Computed values

## In3GaAlSb5 (space group R3m)
DFT-PBEsol results
mean atomic volume: 32.3 Å^3/atom

## Cu2InO4Sc (space group P2/m, monoclinic), (001) in-plane biaxial strain of +1%, no out-of-plane cell relaxation
revPBE results
average electron effective mass: 0.63 mₑ